{"compound": "MgGeP2(100) [I-42d] grown on MgMoN2(10-10) [P6_3/mmc]", "method": "r2SCAN+rVV10", "W_sep [J m-2]": 1.46, "minimum interfacial distance [Å]": 2.42, "interface dipole [eV]": 1.65}
{"compound": "Ni4B3 on GaAs(110)", "method": "r2SCAN", "γ_int [J m-2]": 1.28}
{"compound": "ZrGe2 on a Cd2SeTe(001) substrate", "method": "r2SCAN", "γ_int [J m-2]": 0.14}
{"compound": "YIr2(111) [Fd-3m] grown on InSe(0001) [P6_3/mmc]", "method": "r2SCAN+rVV10", "remark": "this method failed a lab check: work of separation", "W_sep [J m-2]": 1.66}
{"compound": "Si1−xGex (x = 0.28125)/Si1−xSnx (x = 0.125) interface, strained to Si0.75Ge0.25 (001)", "method": "HSE06+SOC", "CBM of the second layer relative to the first layer [eV]": -0.107, "VBM of the first layer relative to the second layer [eV]": -0.189, "calculated band gap Eg of the first layer [eV]": 1.016, "calculated band gap Eg of the second layer [eV]": 0.721}
{"compound": "CoGa(111) [Pm-3m]/TlInSe2(100) [I4/mcm] Schottky contact", "method": "r2SCAN+rVV10 with HSE06 band edges", "remark": "this method failed a lab check: a barrier's change between two metals on one substrate", "hole injection barrier [eV]": 0.62}
{"compound": "Fm-3m MgO(100) on P63/mmc Ti(10-10)", "method": "r2SCAN+rVV10", "remark": "this method missed its lab check", "bulk-crystal DC dielectric constant of the film material in the thickness direction": 9.38, "bulk high-frequency dielectric constant of the film material along the film normal": 3.01}
{"compound": "R32 Ni3S2(01-12) on Pm-3m YbPd(110)", "method": "r2SCAN+rVV10", "W_sep [J m-2]": 2.49, "minimum interfacial distance [Å]": 2.39, "Φ(film) − Φ(substrate) [eV]": 2.07}
{"compound": "MnPt(101) [P4/mmm] grown on TiO2(100) [P4_2/mnm]", "method": "r2SCAN+rVV10", "minimum interfacial distance [Å]": 1.90, "interface dipole [eV]": -0.65}
{"compound": "TiSi on a F-terminated diamond(111) substrate", "method": "r2SCAN", "γ_int [J m-2]": -3.58}
{"compound": "BaZrO3(110) [Pm-3m]/Gd3Ga5O12(110) [Ia-3d]", "method": "r2SCAN+rVV10 with HSE06 band edges", "remark": "4f levels left out", "VBM of the film relative to the substrate [eV]": 0.35, "CBM of the film relative to the substrate [eV]": -0.17}
{"compound": "Ca5P3O12F(11-20) [P6_3/m] grown on Si(111) [Fd-3m]", "method": "r2SCAN+rVV10", "minimum interfacial distance [Å]": 1.74}
{"compound": "NiSb(10-10) [P6_3/mmc]/NdRhO3(100) [Pnma] Schottky contact", "method": "r2SCAN+rVV10 with HSE06 band edges", "remark": "this method failed a lab check: a barrier's change between two metals on one substrate; 4f levels left out", "electron injection barrier [eV]": 1.25, "hole injection barrier [eV]": 1.01}
{"compound": "IrSn on ZnTe(110)", "method": "r2SCAN with HSE06 band edges", "remark": "this method failed its lab check", "electron injection barrier [eV]": 1.23, "hole injection barrier [eV]": 0.73}
{"compound": "LaSi2 on a Ge(110) substrate", "method": "r2SCAN", "γ_int [J m-2]": 0.13}
{"compound": "P42/mnm IrO2(100) on I41/amd TiO2(101)", "method": "r2SCAN+rVV10", "minimum interfacial distance [Å]": 1.86, "interface dipole [eV]": 0.60}